First-principles data

Cd2Zn2S3Se (space group Cm); SOGGA11; enthalpy of formation: -0.6 eV/atom
triclinic CaCuW₂O₈ (space group P-1); PBEsol+DMFT; maximum PM-phase persistent d-shell moment: 0.888 Bohr magnetons; largest instantaneous d-electron local moment: 0.959 Bohr magnetons
(11-20) trigonal HfNb₂VN₄ surface (space group P3m1), slab thickness = 7.4 Å; PBEsol; surface energy: 2.7 J/m2
monoclinic Pd₄Ag₂Cu₃ (space group C2/m), neutral hydrogen in an interstitial position, 36-site supercell; r²SCAN+SOC; electronic DOS in a window of about ±0.4 eV centered on the Fermi energy: 0.429 states/eV per atom
cubic CaYAgIn (space group F-43m), neutral silver-on-calcium antisite defect, 32-atom supercell, referenced to the pure elements; PET-OMat-S (machine-learned potential); formation energy: 1.1 eV
monoclinic Cu₃Ni₃Sn₂ (space group Pm); MACE-MPA-0 (machine-learned potential); arithmetic mean of the Voigt and Reuss shear moduli: 45.45 GPa; Hill Young's modulus E_H: 122.7 GPa; largest normal-mode wavenumber at the simulation cell's Brillouin-zone center: 213.2 cm⁻¹; ΔH_mix relative to Cu₃Sn (Pmmn) and Ni₃Sn (Pmmn): -7.879 meV/atom; VRH Poisson's ratio: 0.349; longitudinal wave velocity of the polycrystalline aggregate: 4.604 km/s
Mo2Te3S (space group Cm); rev-vdW-DF2; orientationally averaged effective hole mass (harmonic average): 1.825 m0; ΔH_mix relative to MoS₂ (R3m) and MoTe₂ (R3m): 19.36 meV/atom
(100) monoclinic Pd₈SbP₂ surface (space group C2/m), slab thickness = 7.1 Å; LDA; electronic DOS in a window of about ±0.2 eV centered on the Fermi energy: 0.513 states/eV per atom
tetragonal MgCd₆ZnSe₈ (space group I-4m2); r2SCAN (remark: doubtful: the k-mesh, or the interpolation on it, may be too coarse); lattice parameter a: 8.585 Å; c-axis length: 12.03 Å
Sr2CuO3 (space group Immm), P substituting for O (next to 2 Cu), 1 in 15; r2SCAN; ΔE_sub: 5.7 eV
BaPb2Br3I3 (space group P-6); LDA; orientationally averaged effective hole mass (harmonic average): 0.676 m0
(001) orthorhombic Sc₂SbSe surface (space group Pnma), slab thickness = 6.7 Å; HSE06 (remark: doubtful: it includes the strain energy of another functional's geometry); surface energy: 1.3 J/m2
tetragonal Hf₃Fe₂Ni (space group P4/mmm), cobalt substituting for nickel, 1 of 4 replaced; PBEsol; electronic DOS in a window of about ±0.4 eV centered on the Fermi energy: 0.788 states/eV per atom
monoclinic LiLa₃Ti₄O₁₂ (space group Cm), neutral lanthanum vacancy (11-fold site), 40-atom supercell, referenced to the pure elements; PBEsol; formation energy: 4.2 eV
triclinic Zr₄N₃ (space group P-1), molybdenum substituting for zirconium (5-fold site), 1 of 16 replaced; optPBE-vdW (remark: doubtful: it includes the strain energy of another functional's geometry); ΔE_sub: 2.9 eV
triclinic MgBi₄O₈ (space group P1), arsenic substituting for bismuth (site 3 of 4), 1 of 8 replaced; HSE06 (remark: doubtful); calculated largest energy gap near the Fermi level: 2.085 eV
SrInP (space group P3m1), Zn substituting for In, 1 in 9; r2SCAN; calculated largest energy gap near the Fermi level: 0.274 eV; calculated energy of the lowest unoccupied state relative to the highest occupied state: 0.000 eV
orthorhombic tungsten triselenide (WSe₃) (space group Cmcm); BEEF-vdW; electronic DOS in a window of about ±0.4 eV centered on the Fermi energy: 0.486 states/eV per atom
Lu2Si2O7 (space group C2/m), Ag substituting for Si, 1 in 6; r2SCAN; net spin magnetization integrated over the cell: 1 Bohr magnetons; largest local spin magnetic moment μ_spin: 0.514 Bohr magnetons
monoclinic Y₂Sc₄InN₇ (space group C2/m), neutral yttrium vacancy, 42-atom supercell, referenced to the pure elements; AM05 (remark: doubtful: it includes the strain energy of another functional's geometry); formation energy: 8.8 eV
rhombohedral ScZr₃Ru₄ (space group R-3m); r²SCAN+SOC (remark: doubtful: it includes the strain energy of another functional's geometry); enthalpy of formation: -0.7 eV/atom
trigonal Ba₃NbFe₂O₉ (space group P-3m1); HSE06; electronic DOS in a window of about ±0.4 eV centered on the Fermi energy: 0.096 states/eV per atom; spin polarization near E_F: 100 %; largest local spin magnetic moment μ_spin: 3.981 Bohr magnetons
(010) monoclinic LiFeAl₂O₆ surface (space group C2/m), slab thickness = 8.4 Å; HISS (remark: not the ground state; doubtful: it includes the strain energy of another functional's geometry); surface energy: 1.5 J/m2
(001) monoclinic Pb₄SSe₃ surface (space group P2₁/m), slab thickness = 12.1 Å; r²SCAN+rVV10; conduction band minimum below the vacuum level: 3.3 eV